CsRbClI (R3m) by GGA-PBE -> static dielectric constant κ 6.2